Q: What does PET-OMat-S (machine-learned potential) give for Co1 Fe5 Mn1 Ni1 [P4/mmm]?
A: The enthalpy of formation is 0.05 eV per atom.

Task: estimate the HSE06@PBE result for the (100) facet of Cl1 Cs1 O3 [Pmn2_1] (film thickness 9.8 Å).
Answer: theoretical smallest direct gap 6.713 eV

Task: estimate the DFT-PBEsol result for Al1 As3 In2 [Imm2].
Answer: enthalpy of formation -0.28 eV per atom

Task: estimate the SevenNet-0+D3(BJ) (machine-learned potential) result for a 2D sheet of Bi2 Mn1 Te4 [R-3m] (2-layer stack).
Answer: cleavage energy Ecl 0.43 J/m²

Q: What does MACE-MPA-0 (machine-learned potential) give for ordered Sn0.5Si0.5O2 [P2_1]?
A: The enthalpy of formation is -2.23 eV per atom.

Q: What does optB88-vdW give for the (010) facet of Al1 Ga1 N3 Sc1 [Imm2] (film thickness 4.4 Å)?
A: The electron affinity is 2.65 eV.

Task: estimate the DFT-PBEsol result for the (11-20) facet of Co1 La1 O3 [R-3c] (film thickness 10.8 Å).
Answer: mean nearest-neighbour distance 1.973 Å, extent of the slab's atomic coordinates along the surface normal 10.09 Å and minimum distance between any two atoms 1.811 Å

Q: What does DFT-PBEsol give for ordered Zr0.25Ti0.75N [C2/m] (remark: doubtful: it includes the strain energy of another functional's geometry)?
A: The enthalpy of formation is -1.90 eV per atom.

Q: What does PET-OMat-S (machine-learned potential) give for a neutral As-on-Al antisite (site 1 of 2) in Ga2AlAs2Sb [Cm] (36-atom cell, from the pure elements)?
A: The formation enthalpy is 1.80 eV.

Task: estimate the DFT-PBEsol result for Ge1 Se2 [Pa-3].
Answer: lattice parameter a 6.621 Å, calculated density 5.277 g/cm^3, mean nearest-neighbour distance 2.529 Å and minimum distance between any two atoms 2.395 Å
As measured, Ge1 Se2 (amorphous) has a density of 4.22 g/cm³.

Q: What does PBE+D3(BJ) give for Sb replacing Sn in berndtite (SnS2) [P-3m1] (-2.4% (0001) epitaxial strain, dopant fraction 1/9) (remark: doubtful)?
A: The net magnetic moment of the simulation cell (spin only) is 0.480 μ_B and the maximum site-projected spin moment is 0.067 μ_B.

Q: What does DFT-r2SCAN give for a neutral Ni-site vacancy (site 2 of 2) in Co1 Ni3 Si8 [Cmmm] (supercell size: 24 atoms)?
A: The DOS within ~0.4 eV of EF is 0.233 states/eV per atom.

Task: estimate the DFT-PBE result for NaAgTiWO6 [R3].
Answer: relative permittivity εr (electronic contribution, averaged over directions) 6.438 and isotropically averaged refractive index n(λ → ∞) 2.537

Task: estimate the DFT-PBE result for ordered Sc0.25In0.25Al0.5N [Pm].
Answer: calculated density 4.399 g/cm^3, mean nearest-neighbour distance 1.957 Å, lattice parameter a 5.201 Å, b-axis length 3.314 Å, c-axis length 5.908 Å and lattice angle β of the conventional cell 90.16 deg

Q: What does DFT-PBE give for C replacing N (site 4 of 7) in N7 Sc4 Y3 [R3m] (with 4.76% carbon) (remark: doubtful)?
A: The net magnetic moment of the simulation cell (spin only) is 0.205 μ_B and the maximum site-projected spin moment is 0.043 μ_B.

Q: What does DFT-PBEsol give for a neutral B interstitial defect in ordered Ta0.5Nb0.5N [P-3m1] (32-atom supercell, elemental reference states)?
A: The formation enthalpy is 4.69 eV.

Q: What does DFT-PBEsol give for α-quartz SiO2 [P3_121]?
A: The lattice parameter a is 4.948 Å, the c-axis length is 5.441 Å, the calculated density is 2.594 g/cm^3, the mean nearest-neighbour distance is 1.621 Å and the minimum distance between any two atoms is 1.621 Å.
In experiments on it, a = 4.913, c = 5.405 Å (α-quartz) and the density is 2.65 g/cm³ (α-quartz (low quartz)).

Task: estimate the MS2 result for a 2D sheet of Hf1 S1 Te1 (biaxially strained in-plane by +2%) (remark: doubtful).
Answer: electron affinity 4.70 eV

Q: What does DFT-r2SCAN give for the (11-20) facet of Ag1 Al3 Cu1 [P3m1] (film thickness 8.4 Å)?
A: The work function φ is 4.49 eV.

Q: What does DFT-PBE give for a neutral Na-site vacancy in ordered K2NaAlAs1.5P0.5 [P1] (supercell size: 24 atoms)?
A: The theoretical widest DOS gap near the Fermi level EF is 1.111 eV and the theoretical ε(lowest unoccupied) − ε(highest occupied) is 0.000 eV.

Task: estimate the PW91 result for the (100) facet of Hf1 N1 Ti1 [Pmn2_1] (film thickness 7.9 Å).
Answer: theoretical band gap Eg 0.00 eV

Task: estimate the DFT-PBEsol result for a neutral O-site vacancy (site 2 of 6) in Mg1 O3 Zn2 [P3m1] (36-atom supercell, elemental reference states).
Answer: formation enthalpy 3.79 eV

Q: What does PBE+D3(BJ) give for Cl1 Hf2 P1 S2 [Pm]?
A: The lattice parameter a is 5.742 Å, the b-axis length is 3.631 Å, the c-axis length is 6.310 Å, the calculated density is 6.154 g/cm^3, the mean nearest-neighbour distance is 2.531 Å and the lattice angle β of the conventional cell is 90.50 deg.

Task: estimate the DFT (LDA) result for Ni2CuSn [Cmcm].
Answer: DOS within ~0.2 eV of EF 0.571 states/eV per atom